Computed values

Formula  Space group  System  Theory  Remark  Result
2×1-reconstructed Si(100) with both atoms of each dimer terminated by one H apiece  -  HfCl4 adsorbed, surface cell area 1.18 nm², p = 10 Pa  transition-state theory on ωB97M-V//r2SCAN+rVV10  not checked against measurements  base-10 logarithm of the equilibrium fractional coverage of the intact adsorbate at 250 °C, without reactions -7.5
rock-salt ZrN  Fm-3m  -  r2SCAN + Boltzmann transport with electron-phonon scattering  this method missed its lab check on Hall coefficients for a constant mean free path; the phonons aren't converged  weak-field ordinary Hall coefficient at 295 K -1.38 ×10⁻¹⁰ m³/C; phonon-limited Hall mobility μ_H at 295 K 9.7 cm2/V·s
RuCl₂(CO)₂* dissociation into RuCl₂(CO)* and CO* on Cl-precovered Ru(0001) (5.9 Cl/nm²)  -  1.02 nm² surface supercell  RPBE//rev-vdW-DF2  this method puts whole depositions too far uphill; an adsorbed state may be short-lived  surface reaction energy ΔE, each adsorbate in its own cell -0.50 eV
an isolated pair of neutral N and Sb atoms  -  lowest electronic state found, spin-unrestricted  scalar-relativistic r2SCAN  -  number of excess majority-spin electrons at a distance of 1.6 Å 0.00; number of excess majority-spin electrons at a distance of 1.8 Å 0.00
bare α-Al2O3(0001)  -  reaction Al* + 3 Hdmae(g) → Al vacancy holding 3 H + Al(dmae)3(g) (dmae = 2-dimethylaminoethoxide) at a top Al atom (originally bonded to 3 O), 1.37 nm² cell  rev-vdW-DF2//r2SCAN+rVV10  r2SCAN+rVV10 missed its lab check on which materials etch  overall energy of reaction per atom etched -1.99 eV
C₂H₆* → C₂H₅* + H* on Al/Ni-terminated NiAl(110)  -  -  RPBE//rev-vdW-DF2  the reactant is unbound in this method, so this means little  transition-state energy relative to the adsorbed reactant 1.66 eV
fcc Rh(111) with 8.0 nm⁻² of H, randomly deposited and then annealed  -  mean over 2 configurations, 100 Å² surface unit cell  PBEsol + Boltzmann transport  the same calculation in r2SCAN missed its lab check  1 − p, with p the Fuchs specularity parameter (0 for specular reflection) 0.670; (ρ_film − ρ_0)·t/2 for a thick film with two identical surfaces 3.50 μΩ cm nm
single interstitial Zn atom in a-In₂O₃  -  E_F at midgap  DD-PBE0 on r2SCAN geometries  not checked against measurements; a learned potential made the glass  minimum-energy charge state q 2 e
P42/nmc tetragonal ZrO₂, Mn on 6.25% of cation sites, compensating O vacancies on 3.12% of O sites  -  unstressed, disorder represented by a single Zr₃₀Mn₂O₆₂ quasirandom cell  r2SCAN+rVV10  this method missed its lab check  E − E_Pca2_1 -9.9 meV per formula unit
gaseous ZnClBr  -  name: bromochlorozinc  ωB97M-V without VV10//ωB97X-D3(BJ)  not checked against measurements  static electronic polarizability (α_xx + α_yy + α_zz)/3 8.83 Å3
gallium(III) nitride  -  V_N-Li_Ga complex, total magnetic moment 1 μB for q = 0 and 0 μB for q = -1, metastable configuration at q = -1  HISS  one charge is never the lowest (negative U)  total mass-weighted distortion ΔQ (0/-1) 3.82 amu^½ Å; maximum ionic displacement between the 0 and -1 charge states 0.28 angstrom
clean Cu(111)  -  MoO2Cl2 adsorbed on a full inhibitor layer of pyridine (bound by pyridine → C5H4N* + ½ H2; 4.7 per nm²), less one molecule per cell,, 1.48 nm² surface unit cell  transition-state theory on optB88-vdW//r2SCAN+rVV10  not checked against measurements; the inhibitors move aside, over an unknown barrier; with estimated vibrations  Arrhenius activation energy E_a,des for desorption of the intact molecule, T = 400 °C 1.21 eV; log10 of the rate coefficient for molecular desorption in s⁻¹ at 250 °C 5.7; log10 of the rate coefficient for molecular desorption in s⁻¹ at 400 °C 8.4; log10 of the rate coefficient for molecular desorption in s⁻¹ at 550 °C 10.0
titanium  P6₃/mmc, No. 194  glide on (0001) with slip vector 1/3[21̄1̄0]  RPBE on r2SCAN geometries  not checked against measurements  unstable SFE with out-of-plane relaxation only 470 mJ/m²
interstitial F at the coincidence interface of B20 CoSi(001) with Ta-terminated WC-type TaN(0001)  -  most favourable interstitial site, a single solute atom per 1.54 nm², 8:21 in-plane cell ratio, misoriented by 0°, TaN strained -0.5%/-1.5%  r2SCAN meta-GGA  not checked against measurements; an idealized interface, with no sites tried inside the TaN; may not be fully relaxed; the host has moments that may be an artifact; the interface was relaxed in a higher electronic state  segregation energy, E_seg, with the solute at an interstitial site in bulk CoSi as reference (negative for attraction) -4.18 eV
clean Co(0001)  -  reaction Mo(NMe2)4 → C8H23MoN4* + H* (by C-H scission; Mo(NMe2)4 = tetrakis(dimethylamido)molybdenum), 0.84 nm² surface unit cell  r2SCAN+rVV10  crowded by its periodic images  d_TS(C–H) of the bond cleaved in the reaction 1.44 angstrom; lower bound on the imaginary frequency of the transition state 714 cm⁻¹
gas-phase adduct of SnCl₄ with CH₃OH preceding protonolysis to Sn(CH₃O)Cl₃ and HCl  -  total electron spin 0  ωB97M-V//ωB97X-D3(BJ)  not checked against measurements  enthalpy relative to the separated reactants at 298 K -41.0 kJ/mol